Computed values

bare Ru(0001) vs. monoclinic ZrO2(-111) hydroxylated to 4.5 nm⁻² bridging OH, initial uptake of (1-ethyl-1,4-cyclohexadiene)(ethylbenzene)ruthenium with no inhibitor, precursor at 10 Pa
functional: transition-state theory on r2SCAN+rVV10 (no better than guessing on published processes)
remark: this method missed its lab check on sticking probabilities; first steps on ideal surfaces, not a film's selectivity; the limits are for a further step that takes 1 s or no time; this approach missed its lab check on selectivity; uptake on Ru(0001) may be too high; uptake on ZrO2 may be too low
lower limit of log_10[R_uptake(Ru(0001))/R_uptake(ZrO2)] at 150 °C: 9.8
lower limit of log_10[R_uptake(Ru(0001))/R_uptake(ZrO2)] at 250 °C: 9.1
lower limit of log_10[R_uptake(Ru(0001))/R_uptake(ZrO2)] at 350 °C: 8.6
upper bound on log10 of the uptake-rate ratio, Ru(0001) to ZrO2, at 150 °C: 15.3
upper bound on log10 of the uptake-rate ratio, Ru(0001) to ZrO2, at 250 °C: 16.0
upper bound on log10 of the uptake-rate ratio, Ru(0001) to ZrO2, at 350 °C: 15.1